Computed values

Task: estimate the r2SCAN+U result for AsCrO6Ti (space group P-31c, no. 163).
Answer: rms displacement of O along c at 298 K 0.066 Å and u_rms of O perpendicular to c at 298 K 0.063 Å

Task: estimate the r2SCAN result for AsOYZn (space group P4/nmm, no. 129).
Answer: rms displacement of Y along c at 298 K 0.084 Å, u_rms of Y perpendicular to c at 298 K 0.077 Å, rms displacement of Zn along c at 298 K 0.121 Å, u_rms of Zn perpendicular to c at 298 K 0.101 Å, rms displacement of As along c at 298 K 0.091 Å and u_rms of As perpendicular to c at 298 K 0.097 Å

Q: What does r2SCAN+U give for DyFeO3 (space group Pnma)?
A: The root-mean-square displacement of oxygen atoms along a at 298 K is 0.072 Å, the root-mean-square displacement of oxygen atoms along b at 298 K is 0.077 Å and the rms displacement of O along c at 298 K is 0.074 Å.

Task: estimate the r2SCAN result for NaC2O2 (space group P21/c).
Answer: root-mean-square displacement of oxygen atoms along a at 298 K 0.140 Å, root-mean-square displacement of oxygen atoms along b at 298 K 0.135 Å and rms displacement of O along c at 298 K 0.124 Å